Relaxed structures from a DFT study of these cases:
- an N dangling bond (backed by three Ga) with Se in place of the N near the interface of HfO2 on GaN(0001)
- an N dangling bond (backed by three Ga) near the interface of HfO2 on GaN(0001)

They can include metastable forms and reference structures, such as a clean host or a free molecule. Learned potentials proposed many of the starting structures, and made any amorphous part.

A periodic cell (Ga75H3Hf36N74O73Se), relaxed in r2SCAN:
262
Lattice="11.4785 0 0 -0.4415 11.47 0 0.3635 -0.1144 23.3649" pbc="T T T"
N 6.712 0.419 0.09
N 8.975 2.547 0.068
N 5.781 3.316 0.086
N 2.608 3.961 0.117
N 11.087 4.704 0.134
N 1.825 7.025 0.136
N 10.284 7.897 0.093
N 0.994 10.264 0.105
N 0.573 1.594 0.161
N 4.83 6.425 0.16
N 6.975 8.699 0.22
N 4.143 9.366 0.254
N 9.339 10.898 0.328
N 3.658 0.966 0.384
Ga 4.41 4.565 0.709
Ga 0.57 8.451 0.697
Ga 8.818 9.061 0.737
Ga 8.493 0.805 0.772
Ga 10.74 2.917 0.795
Ga 7.542 3.612 0.836
Ga 1.335 5.249 0.821
Ga 10.047 6.124 0.843
Ga 2.778 10.603 0.787
Ga 5.376 1.598 0.889
Ga 2.248 2.195 0.901
Ga 3.51 7.626 0.917
Ga 5.822 10.12 0.871
Ga 6.462 7.016 1.015
Ga -0.338 11.392 0.983
N 4.459 4.567 2.724
N 0.518 8.391 2.712
N 8.885 9.124 2.736
N 8.472 0.748 2.753
N 5.378 1.529 2.823
N 2.271 2.253 2.838
N 10.684 2.998 2.783
N 7.583 3.784 2.782
N 1.378 5.314 2.782
N 9.806 6.095 2.777
N 3.574 7.622 2.845
N 5.823 9.973 2.823
N 2.723 10.664 2.779
N 6.663 6.862 2.879
N -0.373 11.413 2.882
Ga 6.718 0.271 3.448
Ga 3.607 0.973 3.424
Ga 8.923 2.512 3.426
Ga 5.794 3.323 3.415
Ga 2.712 4.05 3.415
Ga 11.104 4.783 3.424
Ga 8.034 5.577 3.403
Ga 1.795 7.105 3.423
Ga 10.233 7.894 3.397
Ga 7.138 8.677 3.445
Ga 4.053 9.419 3.427
Ga 0.978 10.137 3.439
Ga 9.314 10.906 3.418
Ga 0.507 1.745 3.468
Ga 4.876 6.322 3.453
N 6.708 0.235 5.387
N 3.604 0.984 5.373
N 0.5 1.755 5.409
N 8.908 2.516 5.386
N 5.808 3.304 5.365
N 2.711 4.058 5.374
N 11.097 4.809 5.385
N 8.019 5.587 5.365
N 4.911 6.348 5.393
N 1.812 7.107 5.383
N 10.218 7.879 5.364
N 7.136 8.646 5.391
N 4.048 9.401 5.381
N 0.951 10.152 5.393
N 9.328 10.919 5.374
Ga 8.468 0.73 6.031
Ga 5.375 1.505 5.984
Ga 2.277 2.263 5.994
Ga 10.665 3.035 6.049
Ga 7.582 3.8 5.998
Ga 4.478 4.565 6.008
Ga 1.38 5.324 6.022
Ga 9.782 6.097 6.017
Ga 6.686 6.861 6.015
Ga 3.582 7.625 6.016
Ga 0.493 8.376 6.036
Ga 8.898 9.145 6.04
Ga 5.809 9.918 6.02
Ga 2.72 10.669 6.011
Ga 11.094 11.432 6.011
N 5.386 1.488 7.921
N 2.277 2.263 7.937
N 4.489 4.566 7.946
N 11.533 -0.022 7.964
N 8.469 0.716 7.981
N 10.671 3.042 8.019
N 7.589 3.794 7.95
N 1.379 5.326 7.988
N 9.775 6.095 7.982
N 6.679 6.868 7.976
N 3.577 7.621 7.974
N 0.482 8.375 7.992
N 8.895 9.151 7.996
N 5.803 9.908 7.965
N 2.714 10.669 7.955
Ga 3.618 0.995 8.544
Ga 5.811 3.27 8.541
Ga 6.693 0.212 8.602
Ga 0.531 1.745 8.611
Ga 8.892 2.498 8.597
Ga 2.728 4.041 8.558
Ga 8.003 5.587 8.597
Ga 4.906 6.351 8.602
Ga 1.817 7.114 8.621
Ga 7.126 8.659 8.647
Ga 4.043 9.405 8.607
Ga 0.937 10.176 8.577
Ga 11.093 4.842 8.655
Ga 10.192 7.872 8.665
Ga 9.352 10.923 8.661
N 6.698 0.2 10.545
N 3.641 1 10.462
N 5.816 3.252 10.463
N 2.764 4.029 10.491
N 7.976 5.579 10.547
N 0.928 10.188 10.509
N 0.561 1.758 10.583
N 8.891 2.474 10.564
N 4.876 6.353 10.565
N 1.793 7.109 10.601
N 10.177 7.868 10.625
N 7.113 8.679 10.598
N 4.028 9.411 10.559
N 9.371 10.928 10.625
N 11.1 4.853 10.669
Ga 2.37 2.257 11.133
Ga 10.668 3.022 11.089
Ga 7.549 3.773 11.069
Ga 4.527 4.526 11.123
Ga 6.665 6.894 11.143
Ga 0.461 8.44 11.133
Ga 2.703 10.711 11.086
Ga 8.436 0.665 11.198
Ga 5.391 1.491 11.162
Ga 1.469 5.269 11.151
Ga 3.561 7.651 11.197
Ga 11.575 -0.028 11.268
Ga 9.692 6.11 11.328
Ga 5.766 9.941 11.285
Ga 8.873 9.153 11.367
O 10.587 2.802 12.939
O 7.527 3.663 12.935
O 4.832 4.238 12.941
O 2.088 5.26 12.949
H 8.852 9.233 12.916
O 2.486 11.027 12.861
O 5.351 1.299 12.961
O 2.513 2.372 13.019
O 6.412 6.915 12.98
O 0.613 8.616 13.005
O 0.322 0.079 13.136
O 8.293 0.607 13.12
O 9.218 6.205 13.103
O 3.379 7.87 13.075
O 5.619 9.94 13.141
Hf 8.818 2.456 13.944
Hf 1.535 7.033 13.893
Hf 0.695 1.935 13.985
Hf 6.478 5.124 14.065
Hf 3.902 0.838 14.156
Hf 5.127 8.048 14.178
Hf 3.387 4.352 14.349
Hf 1.22 10.188 14.335
O 4.727 6.051 14.612
O 11.444 5.965 14.674
Hf 6.865 11.083 14.666
Hf 9.445 6.155 15.04
O 6.817 8.992 14.963
O 8.956 4.092 15.096
O 3.074 10.447 15.148
O 1.862 0.809 15.163
O 1.522 3.418 15.173
O 10.461 1.824 15.36
O 2.433 5.9 15.427
O 5.54 0.417 15.53
O 3.975 2.545 15.458
O 1.473 8.268 15.473
O 7.745 1.696 15.551
O 7.448 6.322 15.579
O 6.019 4.109 15.741
O 11.321 10.141 15.797
O 8.55 10.701 15.861
O 4.291 8.385 16.103
Hf 0.71 4.92 16.326
O 9.687 7.91 16.262
Hf 7.831 8.834 16.637
Hf 10.716 0.168 16.657
Hf 5.975 2.247 16.684
Hf 4.178 10.404 16.829
O 10.041 5.215 16.891
Hf 2.483 2.218 17.034
Hf 9.368 3.134 16.967
Hf 2.976 7.144 16.985
O 6.23 10.225 17.073
Hf 0.005 8.595 17.204
O 4.605 5.822 17.291
O 2.399 4.354 17.415
Hf 6.614 5.464 17.38
O 11.481 3.437 17.474
O 0.746 6.588 17.489
O 0.869 1.086 17.58
O 7.519 3.499 17.581
O 3.57 0.541 17.664
O 2.038 8.932 17.845
O 6.793 7.524 17.859
O 9.798 1.403 18.048
O 4.419 2.88 18.084
O 10.582 10.211 18.188
O 6.11 0.982 18.345
O 8.136 9.576 18.65
Hf 10.426 5.753 18.848
O 4.42 9.833 18.813
Hf 3.769 4.766 18.851
O 8.455 5.937 18.863
Hf 11.551 2.226 19.149
O 3.139 6.81 19.056
O 10.629 7.751 19.093
Hf 6.344 10.645 19.121
O 5.864 4.853 19.213
O 2.215 2.562 19.302
O 10.075 3.735 19.476
Hf 4.258 1.242 19.586
Hf 7.717 7.659 19.69
Hf 2.838 8.961 19.689
Hf 9.606 10.475 19.936
O 11.339 0.587 20.345
O 2.273 10.74 20.315
O 8.318 0.159 20.419
O 1.654 5.038 20.466
O 6.38 9.074 20.496
O 5.639 0.101 20.704
O 5.491 2.547 20.691
O 1.358 7.871 20.853
O 9.013 8.666 20.926
O 4.03 4.749 21.036
O 10.368 5.844 20.977
O 7.941 3.279 21.127
Hf 6.185 4.426 21.102
O 6.641 6.568 21.05
O 0.213 2.926 21.217
O 3.951 7.993 21.155
Hf 10.853 7.85 21.274
O 11.119 9.879 21.253
O 2.945 1.483 21.377
Hf 2.68 6.461 21.421
Hf 7.033 1.337 21.477
Hf 2.166 3.336 21.464
Hf 9.945 3.897 21.533
Hf 1.41 -0.043 21.612
Hf 5.721 8.123 22.069
H 3.977 0.949 22.729
H 9.81 10.778 22.681
Se 8.337 5.565 23.143

A periodic cell (Ga75H3Hf36N74O73Se), relaxed in HSE06:
262
Lattice="11.4785 0 0 -0.4415 11.47 0 0.3635 -0.1144 23.3649" pbc="T T T"
N 6.71 0.42 0.102
N 8.971 2.543 0.086
N 5.777 3.314 0.097
N 2.605 3.962 0.119
N 11.073 4.699 0.149
N 10.279 7.894 0.103
N 0.988 10.262 0.121
N 0.569 1.59 0.183
N 4.825 6.428 0.17
N 1.821 7.021 0.156
N 6.971 8.697 0.231
N 4.14 9.362 0.265
N 9.337 10.895 0.346
N 3.652 0.965 0.387
Ga 4.407 4.564 0.715
Ga 0.564 8.449 0.707
Ga 8.491 0.801 0.786
Ga 10.736 2.911 0.811
Ga 7.538 3.61 0.844
Ga 1.328 5.242 0.827
Ga 8.816 9.058 0.75
Ga 2.772 10.603 0.795
Ga 5.369 1.595 0.894
Ga 2.244 2.195 0.908
Ga 10.038 6.124 0.852
Ga 3.505 7.625 0.93
Ga 5.819 10.118 0.878
Ga 6.457 7.017 1.026
Ga -0.34 11.389 0.998
N 4.456 4.567 2.729
N 0.515 8.389 2.72
N 8.881 9.122 2.746
N 8.469 0.746 2.764
N 5.375 1.528 2.828
N 2.269 2.253 2.844
N 10.68 2.995 2.794
N 7.579 3.783 2.788
N 1.374 5.311 2.787
N 9.802 6.093 2.784
N 5.821 9.972 2.829
N 2.721 10.663 2.786
N 6.659 6.861 2.887
N 3.571 7.621 2.854
N -0.375 11.411 2.895
Ga 3.604 0.972 3.428
Ga 8.918 2.511 3.432
Ga 5.791 3.321 3.417
Ga 2.709 4.049 3.419
Ga 11.1 4.782 3.429
Ga 8.03 5.576 3.406
Ga 1.792 7.102 3.426
Ga 10.23 7.892 3.402
Ga 4.051 9.418 3.43
Ga 0.976 10.134 3.444
Ga 9.312 10.904 3.425
Ga 6.714 0.27 3.451
Ga 0.505 1.743 3.473
Ga 4.873 6.321 3.459
Ga 7.135 8.676 3.45
N 6.706 0.234 5.39
N 3.603 0.983 5.376
N 0.5 1.755 5.412
N 8.906 2.516 5.39
N 5.806 3.303 5.367
N 2.71 4.057 5.377
N 11.095 4.808 5.388
N 8.017 5.586 5.367
N 4.91 6.346 5.396
N 1.811 7.106 5.384
N 10.217 7.878 5.368
N 7.134 8.645 5.394
N 4.047 9.401 5.384
N 0.951 10.151 5.396
N 9.327 10.918 5.378
Ga 8.466 0.729 6.03
Ga 5.374 1.505 5.984
Ga 2.277 2.262 5.994
Ga 10.664 3.034 6.047
Ga 7.58 3.8 5.998
Ga 4.477 4.564 6.009
Ga 1.379 5.324 6.022
Ga 9.78 6.096 6.016
Ga 6.685 6.86 6.014
Ga 3.58 7.624 6.015
Ga 0.493 8.375 6.034
Ga 8.897 9.144 6.039
Ga 5.808 9.918 6.019
Ga 2.72 10.669 6.011
Ga 11.094 11.431 6.009
N 5.385 1.489 7.92
N 2.279 2.264 7.935
N 7.588 3.795 7.95
N 4.49 4.565 7.946
N 11.535 -0.022 7.96
N 8.468 0.718 7.979
N 10.671 3.042 8.017
N 1.38 5.326 7.986
N 9.776 6.096 7.979
N 6.68 6.867 7.974
N 3.578 7.621 7.972
N 0.484 8.376 7.988
N 8.895 9.151 7.993
N 5.803 9.908 7.963
N 2.715 10.67 7.954
Ga 3.619 0.995 8.541
Ga 5.811 3.269 8.539
Ga 6.692 0.212 8.596
Ga 0.532 1.745 8.603
Ga 8.892 2.499 8.591
Ga 2.727 4.042 8.552
Ga 11.093 4.842 8.649
Ga 8.004 5.588 8.593
Ga 4.907 6.351 8.597
Ga 1.818 7.114 8.615
Ga 7.126 8.658 8.639
Ga 4.043 9.405 8.603
Ga 0.938 10.177 8.572
Ga 10.194 7.873 8.656
Ga 9.353 10.924 8.652
N 6.7 0.199 10.537
N 3.642 1.002 10.46
N 5.819 3.251 10.462
N 2.763 4.03 10.484
N 7.978 5.582 10.542
N 0.932 10.191 10.503
N 0.564 1.76 10.573
N 8.892 2.477 10.557
N 4.878 6.353 10.558
N 1.796 7.111 10.593
N 10.184 7.871 10.613
N 7.114 8.677 10.588
N 4.029 9.412 10.554
N 9.376 10.932 10.613
N 11.102 4.852 10.658
Ga 2.37 2.26 11.125
Ga 10.671 3.022 11.077
Ga 7.551 3.776 11.063
Ga 4.526 4.525 11.111
Ga 1.469 5.273 11.138
Ga 6.665 6.894 11.136
Ga 0.466 8.442 11.125
Ga 2.704 10.713 11.082
Ga 8.44 0.666 11.181
Ga 5.393 1.488 11.159
Ga 3.563 7.651 11.189
Ga 11.578 -0.025 11.258
Ga 9.698 6.114 11.315
Ga 8.876 9.155 11.346
Ga 5.769 9.938 11.271
O 10.593 2.788 12.923
O 7.533 3.677 12.931
O 4.815 4.235 12.932
O 2.073 5.265 12.941
H 8.853 9.239 12.9
O 2.49 11.027 12.859
O 5.353 1.283 12.957
O 2.506 2.379 13.012
O 6.411 6.909 12.974
O 0.628 8.617 12.995
O 0.328 0.082 13.125
O 8.3 0.611 13.1
O 9.253 6.223 13.091
O 3.388 7.865 13.068
O 5.636 9.93 13.129
Hf 8.823 2.46 13.927
Hf 1.541 7.039 13.891
Hf 0.696 1.934 13.979
Hf 6.452 5.117 14.055
Hf 3.902 0.835 14.156
Hf 5.135 8.048 14.174
Hf 3.367 4.348 14.333
Hf 1.22 10.196 14.33
O 4.719 6.049 14.601
Hf 6.864 11.091 14.634
O 11.451 5.977 14.682
Hf 9.45 6.165 15.026
O 6.812 9.005 14.975
O 1.864 0.81 15.149
O 9.012 4.085 15.08
O 1.518 3.417 15.175
O 3.071 10.46 15.15
O 10.463 1.822 15.352
O 2.433 5.9 15.418
O 5.545 0.407 15.529
O 7.733 1.699 15.512
O 3.972 2.541 15.45
O 7.45 6.28 15.548
O 1.469 8.277 15.466
O 6.012 4.103 15.739
O 11.325 10.149 15.797
O 8.54 10.727 15.857
O 4.283 8.39 16.093
Hf 0.714 4.93 16.323
O 9.679 7.92 16.255
Hf 7.839 8.88 16.647
Hf 10.725 0.175 16.66
Hf 5.993 2.244 16.675
Hf 4.175 10.4 16.834
Hf 9.391 3.149 16.943
O 10.035 5.236 16.891
Hf 2.5 2.226 17.032
Hf 2.974 7.142 16.983
O 6.217 10.216 17.101
Hf 0.007 8.591 17.194
O 4.622 5.838 17.294
O 2.412 4.358 17.405
Hf 6.632 5.462 17.362
O 11.469 3.473 17.495
O 0.762 6.594 17.471
O 0.871 1.117 17.569
O 7.537 3.499 17.553
O 3.568 0.548 17.672
O 6.829 7.514 17.833
O 2.046 8.921 17.843
O 9.812 1.424 18.036
O 4.426 2.878 18.077
O 10.565 10.207 18.177
O 6.107 0.982 18.343
O 8.124 9.58 18.663
Hf 3.799 4.769 18.833
O 4.403 9.848 18.823
Hf 10.419 5.744 18.858
O 8.458 5.936 18.879
O 3.123 6.789 19.056
O 10.669 7.738 19.094
Hf 6.332 10.644 19.138
Hf 11.551 2.232 19.153
O 5.883 4.846 19.2
O 2.219 2.598 19.312
O 10.092 3.742 19.511
Hf 4.279 1.251 19.579
Hf 7.698 7.655 19.689
Hf 2.833 8.941 19.696
Hf 9.602 10.471 19.937
O 11.353 0.572 20.32
O 2.247 10.695 20.341
O 8.319 0.158 20.426
O 6.37 9.063 20.5
O 1.603 5.05 20.56
O 5.649 0.114 20.706
O 5.505 2.549 20.692
O 1.365 7.871 20.88
O 9.015 8.646 20.899
O 4.027 4.746 21.008
O 10.348 5.851 20.988
O 7.948 3.283 21.148
Hf 6.195 4.426 21.092
O 6.633 6.563 21.058
O 0.215 2.895 21.232
O 3.954 7.981 21.157
Hf 10.855 7.847 21.274
O 11.086 9.883 21.28
O 2.943 1.461 21.366
Hf 2.678 6.451 21.445
Hf 7.044 1.344 21.488
Hf 2.167 3.326 21.456
Hf 1.404 -0.051 21.615
Hf 9.965 3.903 21.559
Hf 5.714 8.115 22.08
H 3.963 0.949 22.734
H 9.818 10.765 22.703
Se 8.326 5.564 23.153
